{"formula": "InGaZnO₄ in the amorphous state", "case": "O atom (bonded to 1 In, 1 Ga and 1 Zn; to 1 In, 1 Ga and 2 Zn without the defect; 2.31 Å from the defect) at an O vacancy (charge +2; the missing O was bonded to 1 In and 3 Zn; nearest metals Zn at 2.2 Å, In at 2.2 Å, Zn at 2.4 Å, Zn at 2.5 Å and Zn at 3.3 Å)", "xc": "HSE06 on r2SCAN geometries", "remark": "such values missed their lab check; a learned potential made the glass", "quadrupole coupling C_Q of ¹⁷O [MHz]": 5.00}
{"formula": "non-crystalline In–Ga–Zn oxide with [In]:[Ga]:[Zn] = 1:4:1", "case": "O atom (bonded to 2 In and 1 Ga; 3.33 Å from the defect) at an O vacancy (charge +2; the missing O was bonded to 1 In and 2 Ga; nearest metals Ga at 2.6 Å, In at 2.7 Å, Ga at 3.1 Å, Ga at 3.3 Å and Zn at 3.4 Å)", "xc": "LAK on r2SCAN geometries", "remark": "such values missed their lab check; a learned potential made the glass; includes a lasting rearrangement of the glass", "quadrupole coupling C_Q of ¹⁷O [MHz]": 5.59}
{"formula": "non-crystalline In–Ga–Zn oxide with [In]:[Ga]:[Zn] = 5:1:3", "case": "O atom (of a hydroxyl; neighbours Zn at 2.03 Å (which has 4 O), Zn at 2.08 Å (4 O), In at 2.28 Å (6 O); H at 0.996 Å; 1.0 Å from the defect) at interstitial H (charge +1; as a hydroxyl; nearest metals Zn at 2.3 Å, Zn at 2.6 Å, In at 2.6 Å, In at 2.6 Å and Ga at 2.8 Å)", "xc": "HSE06 on r2SCAN geometries", "remark": "such values missed their lab check; a learned potential made the glass", "quadrupole coupling C_Q of ¹⁷O [MHz]": -4.15, "field-gradient asymmetry η": 0.42}
{"formula": "non-crystalline In–Ga–Zn oxide with [In]:[Ga]:[Zn] = 2:1:1", "case": "O atom (bonded to 4 In; 3.88 Å from the defect) at interstitial H (charge -1; as a hydroxyl; nearest metals In at 2.5 Å, Zn at 2.5 Å, In at 2.6 Å, In at 2.6 Å and Zn at 2.7 Å)", "xc": "LAK on r2SCAN geometries", "remark": "such values missed their lab check; a learned potential made the glass; metals trap two of the electrons, and in HSE06 such forms are almost never as stable as charge +1", "quadrupole coupling C_Q of ¹⁷O [MHz]": -1.83}
{"formula": "non-crystalline In-Zn oxide of metal composition In:Zn = 1:2", "case": "O atom (bonded to 4 Zn; 3.53 Å from the defect) at an O vacancy holding two H (charge +2; as one H on metal and a hydroxyl; the missing O was bonded to 2 In and 2 Zn; nearest metals Zn at 1.9 Å, In at 2.0 Å, In at 2.3 Å, Zn at 3.0 Å and Zn at 3.5 Å)", "xc": "r2SCAN meta-GGA", "remark": "such values missed their lab check; a learned potential made the glass", "quadrupole coupling C_Q of ¹⁷O [MHz]": 0.88, "field-gradient asymmetry η": 0.87}
{"formula": "non-crystalline In–Ga–Zn oxide with [In]:[Ga]:[Zn] = 4:2:3", "case": "O atom (bonded to 2 In and 2 Zn; 2.80 Å from the defect) at interstitial H (charge -1; as H on metal; nearest metals Zn at 1.7 Å, Zn at 1.8 Å, In at 2.4 Å, In at 3.2 Å and Ga at 3.2 Å)", "xc": "r2SCAN meta-GGA", "remark": "such values missed their lab check; a learned potential made the glass; usually not the lowest form at this charge; includes a lasting rearrangement of the glass", "quadrupole coupling C_Q of ¹⁷O [MHz]": 2.78, "field-gradient asymmetry η": 0.77}
{"formula": "amorphous In-Ga-Zn oxide (In:Ga:Zn = 2:1:2)", "case": "O atom (neighbours Ga at 1.80 Å (which has 4 O), Zn at 1.91 Å (4 O), Zn at 1.94 Å (4 O); 3.54 Å from the defect) at an O vacancy (charge +2; the missing O was bonded to 1 In and 3 Zn; nearest metals Zn at 1.8 Å, Zn at 2.7 Å, In at 3.1 Å, Zn at 3.5 Å and Ga at 3.6 Å)", "xc": "r2SCAN meta-GGA", "remark": "such values missed their lab check; a learned potential made the glass; includes a lasting rearrangement of the glass; the sign means little, as η is near 1", "quadrupole coupling C_Q of ¹⁷O [MHz]": -4.61, "field-gradient asymmetry η": 0.96}
{"formula": "amorphous In-Zn oxide (In:Zn = 5:1)", "case": "O atom (bonded to 3 In; 3.63 Å from the defect) at an O vacancy (charge 0; the missing O was bonded to 3 In and 1 Zn; nearest metals In at 1.8 Å, Zn at 2.4 Å, In at 2.6 Å, In at 2.7 Å and In at 3.0 Å)", "xc": "HSE06 on r2SCAN geometries", "remark": "such values missed their lab check; a learned potential made the glass; it may ionize in a larger cell", "quadrupole coupling C_Q of ¹⁷O [MHz]": 5.28}
{"formula": "non-crystalline In–Ga–Zn oxide with [In]:[Ga]:[Zn] = 2:2:1", "case": "O atom (bonded to 3 In at 2.08 to 2.13 Å), defect-free, quenched sample 1", "xc": "r2SCAN meta-GGA", "remark": "such values missed their lab check; a learned potential made the glass", "quadrupole coupling C_Q of ¹⁷O [MHz]": 5.21, "field-gradient asymmetry η": 0.34}
{"formula": "non-crystalline In-Zn oxide of metal composition In:Zn = 1:5", "case": "O atom (bonded to 1 In and 4 Zn; 2.71 Å from the defect) at an O vacancy holding two H (charge 0; as two H on metals; the missing O was bonded to 3 In; nearest metals In at 2.0 Å, In at 2.3 Å, In at 2.8 Å, Zn at 3.5 Å and Zn at 3.6 Å)", "xc": "LAK on r2SCAN geometries", "remark": "such values missed their lab check; a learned potential made the glass", "quadrupole coupling C_Q of ¹⁷O [MHz]": 1.48}
{"formula": "In₂O₃ in the amorphous state", "case": "O atom (bonded to 3 In at 2.02 to 2.19 Å), defect-free, quenched sample 3", "xc": "r2SCAN meta-GGA", "remark": "such values missed their lab check; a learned potential made the glass", "quadrupole coupling C_Q of ¹⁷O [MHz]": 5.12, "field-gradient asymmetry η": 0.52}
{"formula": "non-crystalline In–Ga–Zn oxide with [In]:[Ga]:[Zn] = 3:1:1", "case": "O atom (bonded to 2 In and 2 Zn; 2.54 Å from the defect) at an O vacancy (charge 0; the missing O was bonded to 2 In and 1 Zn; nearest metals In at 2.0 Å, Zn at 2.1 Å, In at 2.6 Å, In at 2.7 Å and Ga at 3.4 Å)", "xc": "LAK on r2SCAN geometries", "remark": "such values missed their lab check; a learned potential made the glass; it may ionize in a larger cell", "quadrupole coupling C_Q of ¹⁷O [MHz]": -1.37}
{"formula": "non-crystalline In-Zn oxide of metal composition In:Zn = 1:3", "case": "O atom (bonded to 2 In and 2 Zn; 3.97 Å from the defect) at interstitial H (charge -1; as H on metal; nearest metals Zn at 1.8 Å, Zn at 1.9 Å, In at 2.1 Å, Zn at 2.9 Å and Zn at 3.0 Å)", "xc": "r2SCAN meta-GGA", "remark": "such values missed their lab check; a learned potential made the glass; usually not the lowest form at this charge; the sign means little, as η is near 1", "quadrupole coupling C_Q of ¹⁷O [MHz]": 3.00, "field-gradient asymmetry η": 0.96}
{"formula": "amorphous In-Ga oxide (In:Ga = 3:1)", "case": "O atom (bonded to 3 In at 2.13 to 2.24 Å), defect-free, quenched sample 2", "xc": "r2SCAN with semicore states", "remark": "such values missed their lab check; a learned potential made the glass", "quadrupole coupling C_Q of ¹⁷O [MHz]": 3.65}
{"formula": "non-crystalline Ga-Zn oxide of metal composition Ga:Zn = 1:1", "case": "O atom (bonded to 2 Ga and 1 Zn; 3.58 Å from the defect) at interstitial H (charge -1; as a hydroxyl; nearest metals Zn at 2.3 Å, Ga at 2.3 Å, Ga at 2.5 Å, Ga at 3.2 Å and Zn at 3.3 Å)", "xc": "r2SCAN meta-GGA", "remark": "such values missed their lab check; a learned potential made the glass; it may ionize in a larger cell; metals trap two of the electrons, and in HSE06 such forms are almost never as stable as charge +1; includes a lasting rearrangement of the glass", "quadrupole coupling C_Q of ¹⁷O [MHz]": 3.49, "field-gradient asymmetry η": 0.39}
{"formula": "non-crystalline In-Zn oxide of metal composition In:Zn = 1:1", "case": "O atom (bonded to 2 In and 1 Zn; to 3 In and 1 Zn without the defect; 3.85 Å from the defect) at an O vacancy holding two H (charge 0; as two H on metals; the missing O was bonded to 2 In and 1 Zn; nearest metals Zn at 1.9 Å, In at 2.0 Å, In at 2.1 Å, In at 3.1 Å and In at 3.4 Å)", "xc": "LAK on r2SCAN geometries", "remark": "such values missed their lab check; a learned potential made the glass; includes a lasting rearrangement of the glass", "quadrupole coupling C_Q of ¹⁷O [MHz]": -3.10}